Compound & System & Method & Remark & Result \\
\hline
Si(100) (2×1) reconstructed surface with every dimer atom capped by one Cl & reaction Cl* + SiHCl3 → H* + SiCl4, 1.18 nm² periodic slab model & optB88-vdW//r2SCAN+rVV10 & r2SCAN+rVV10 missed its lab check on barriers & activation barrier (from the adsorbed state) 1.90 eV; transition-state energy (relative to the separated reactants) 1.53 eV \\
Si0.5Ge0.5(100)-(2×1) slab with every dimer atom bonded to a single H & etch step (*Ge)2(*GeH)SiF + HF(g) → (*Ge)2SiF2 + *GeH2 (HF breaking the Si-Ge dimer bond), starting geometry around one Si atom: Si-F bond of 1.61 Å, Si-Ge bonds of 2.38, 2.39 and 2.45 Å, in a cell of 1.22 nm² & HSE06-D3(BJ)//r2SCAN+rVV10 & r2SCAN+rVV10 missed its lab check on barriers; one random arrangement of the alloy & activation barrier (from the adsorbed state) 1.42 eV; transition-state energy (relative to the separated reactants) 1.15 eV; reverse barrier 2.43 eV \\
amorphous SiO2 with 4.1 OH per nm² & reaction O-H* + Ru(EtCp)(NC4H4) → O-Ru(NC4H4)* + EtCpH (Ru(EtCp)(NC4H4) = (ethylcyclopentadienyl)(pyrrolyl)ruthenium), 1.45 nm² cell & HSE06-D3(BJ)//r2SCAN+rVV10 & r2SCAN+rVV10 missed its lab check on barriers; a lower path may exist; one patch of a glass that a learned potential made; the adsorbed and transition states count from slightly different forms of the surface; the reference surface relaxed to a lower form; the slab has a lower form & activation barrier (from the adsorbed state) 2.15 eV \\
a-Si3N4 surface bearing 4.3 NH2 groups and 4.3 NH groups per nm² & reaction N-H* + Ru(C6H6)(chd) → N-Ru(chd)(C6H6·H)* (Ru(C6H6)(chd) = (benzene)(1,3-cyclohexadiene)ruthenium), 1.16 nm² periodic slab model & rev-vdW-DF2//r2SCAN+rVV10 & r2SCAN+rVV10 missed its lab check on barriers; a lower path may exist; its edge-sharing tetrahedra may be unusually reactive; one patch of a glass that a learned potential made; the slab has a lower form & activation barrier (from the adsorbed state) 1.86 eV; transition-state energy (relative to the separated reactants) 1.07 eV \\
amorphous HfO2 with 6.7 OH/nm² & reaction Hf(NEtMe)4 → HfC12H32N4(H)* (in which the surface's O-H bond parts, with what it took from the surface in brackets; Hf(NEtMe)4 = tetrakis(ethylmethylamido)hafnium) at a full inhibitor layer of aniline (bound by aniline + OH* → C6H6N* + H2O; 4.2 per nm²), 1.19 nm² periodic slab model & HSE06-D3(BJ)//r2SCAN+rVV10 & not checked against measurements; a surface atom is drawn up, over an unknown barrier; an unconfirmed saddle; crowded by its periodic images; one patch of a glass that a learned potential made & activation barrier (from the adsorbed state) 2.22 eV \\
Ge(111) surface covered with adsorbed hydrogen & reaction Si3H8(g) + H* → SiH3* + Si2H6(g) (exchange with a surface group; the two bonds swap partners) at a surface Ge atom, 1.25 nm² simulation cell & RPBE//r2SCAN+rVV10 & not checked against measurements & activation barrier (from the adsorbed state) 2.16 eV; transition-state energy (relative to the separated reactants) 2.42 eV; reverse barrier (from the adsorbed products) 2.43 eV; overall barrier (largest rise from any state to a later one, desorption included) 2.42 eV \\
bare (0001) face of ruthenium & reaction iPrOH → OiPr* + H* (by O-H scission; iPrOH = isopropanol), 1.01 nm² periodic slab model & optB88-vdW//r2SCAN+rVV10 & r2SCAN+rVV10 missed its lab check on barriers & activation barrier (from the adsorbed state) 0.76 eV; transition-state energy (relative to the separated reactants) -0.18 eV \\
α-Al2O3(0001), hydroxylated, 15.3 bridging OH groups/nm² & reaction O-MoF5* + H2O → O-MoF4(OH)* + HF (co-reactant's ligand exchange; following O-H* + MoF6 → O-MoF5* + HF; the grafted Mo is bonded to one O of the surface), 1.37 nm² simulation cell & ωB97M-V//r2SCAN+rVV10 & r2SCAN+rVV10 missed its lab check on barriers; the saddle may be that of another motion & activation barrier (from the adsorbed state) 0.77 eV; transition-state energy (relative to the separated reactants) 0.11 eV; reverse barrier (from the adsorbed products) 0.61 eV \\
chlorinated rutile TiO2(110), with 2.6 terminal Cl and 2.6 bridging Cl per nm² & etch step *TiCl + *O + HF(g) + HF(g) → *TiCl-F + *O-H + HF(g) (HF splitting its H-F bond over TiCl and O, with a second HF as the proton's relay), 1.15 nm² cell & r2SCAN+rVV10 & not checked against measurements; includes the strain of a crowded layer; no saddle was found; sensitive to the slab's thickness; the barrier from the intact adsorbed state is unknown & activation barrier (from the start of the path) 0.00 eV \\